DFT results

Task: estimate the DFT-r2SCAN result for Fe11CuAl22 (space group P4/mmm).
Answer: mean atomic volume 13 Å^3/atom